{"compound": "LaTe3", "space_group": "Cmcm", "system": "r2SCAN structure, axes a < c < b", "method": "HSE06 + Boltzmann transport with a constant relaxation time", "remark": "the same calculation in r2SCAN missed its lab check on Hall coefficients for a constant mean free path; without dispersion, so weakly bound layers or chains may lie too far apart; may not be converged; so anisotropic that a polycrystal's value can lie far from the mean; numerically unsure, as it hardly conducts in one direction", "ordinary weak-field Hall coefficient at 295 K (negative if electron-like) (field along a) [×10⁻¹⁰ m³/C]": -17.4, "ordinary weak-field Hall coefficient at 295 K (negative if electron-like) (field along b) [×10⁻¹⁰ m³/C]": 0.535, "ordinary weak-field Hall coefficient at 295 K (negative if electron-like) (field along c) [×10⁻¹⁰ m³/C]": -16.5, "ordinary weak-field Hall coefficient at 295 K (negative if electron-like) (averaged over directions) [×10⁻¹⁰ m³/C]": -11.1}
{"compound": "B substituting for Si at the coincidence interface of tetragonal MoSi2(110) with Si-terminated 3C-SiC(111)", "system": "substituting for Si 1.0 Å from the interface plane, one solute atom per 0.71 nm², matched at 4:9 surface cells, rotated by 0.1°, SiC strained by -2% and -2.3%", "method": "r2SCAN", "remark": "not checked against measurements; an idealized interface, with no sites tried inside the SiC", "segregation energy from a substitutional site in bulk MoSi2 (negative if bound) [eV]": -0.08}
{"compound": "B-for-S substitution in a freestanding 1T-phase HfS2 monolayer", "method": "r2SCAN+rVV10", "remark": "a further charge may be stable", "most stable charge with Fermi level in mid gap [e]": 1}
{"compound": "low-density amorphous InGaZnO4 (5.53 g/cm³)", "system": "In atom (neighbours O at 2.07, 2.14, 2.17 and 2.30 Å; H at 1.82 Å; nearest metal Ga at 2.96 Å; 1.82 Å from the defect) at an O vacancy holding one H (charge +1; as H on metal; the missing O was bonded to 2 In and 1 Ga; nearest metals In at 2.1 Å, In at 2.2 Å, Ga at 2.9 Å, Zn at 3.8 Å and Zn at 4.1 Å)", "method": "HSE06 on r2SCAN geometries", "remark": "such values missed their lab check, which had only other elements; a learned potential made the glass", "quadrupole coupling C_Q of ¹¹⁵In [MHz]": 304, "field-gradient asymmetry η": 0.06}
{"compound": "gallium(III) nitride", "system": "vacancy-H pair (V(Ga)–H(i)), spin-polarized, total moment 1 μB at charge state +1 and 2 μB at charge state 0", "method": "HISS", "remark": "the spin is unsure; may be a broken-symmetry spin state", "mass-weighted displacement ΔQ between the charge states (+1/0) [amu^½ Å]": 2.00, "largest displacement of an atom between the charge states (+1/0) [Å]": 0.19}
{"compound": "NEt3 adsorbed on bare Cu(111)", "system": "molecularly adsorbed at 1.14 per nm²", "method": "r2SCAN+rVV10", "net Bader charge on the adsorbate [e]": 0.11, "work function change on adsorption [eV]": -1.09}
{"compound": "(2×1)-reconstructed Si0.5Ge0.5(100) surface with each dimer atom terminated by one fluorine atom", "system": "etch step (*Ge)(*GeF)(*Si)SiF + HF(g) → (*GeF)(*Si)SiF2 + *GeH (HF breaking the Si-Ge back bond), initial d(Si–F) = 1.59 Å, d(Si–Si) = 2.35 Å, d(Si–Ge) = 2.39 and 2.47 Å at the reacting Si, 2.39 Å bond cleaved, 1.22 nm² supercell", "method": "transition-state theory on HSE06-D3(BJ)//r2SCAN+rVV10 with a ωB97M-V cluster correction", "remark": "r2SCAN+rVV10 missed its lab check on barriers; one random arrangement of the alloy", "log10 of the rate of crossing the barrier in s⁻¹ (from the gas at 1 Torr, per free site, 25 °C)": -16.6, "log10 of the rate of crossing the barrier in s⁻¹ (from the gas at 1 Torr, per free site, 250 °C)": -8.2, "log10 of the rate of crossing the barrier in s⁻¹ (from the gas at 1 Torr, per free site, 600 °C)": -3.6, "log10 of the rate constant of crossing the barrier in s⁻¹ (from the adsorbed state, 25 °C)": -14.4, "log10 of the rate constant of crossing the barrier in s⁻¹ (from the adsorbed state, 250 °C)": -2.9, "log10 of the rate constant of crossing the barrier in s⁻¹ (from the adsorbed state, 600 °C)": 3.3}
{"compound": "gas-phase abstraction TiCpCl3 + SiH3 → TiCpCl2 + SiH3Cl", "method": "transition-state theory with Eckart tunneling on r2SCAN-D4//ωB97X-D3(BJ)", "remark": "not checked against measurements; overstated, as the saddle lies below the reactants", "log10 of the rate constant in cm³ molecule⁻¹ s⁻¹ (100 °C, high-pressure limit)": -13.3, "log10 of the rate constant in cm³ molecule⁻¹ s⁻¹ (200 °C, high-pressure limit)": -13.4, "log10 of the rate constant in cm³ molecule⁻¹ s⁻¹ (300 °C, high-pressure limit)": -13.5, "log10 of the rate constant in cm³ molecule⁻¹ s⁻¹ (400 °C, high-pressure limit)": -13.6}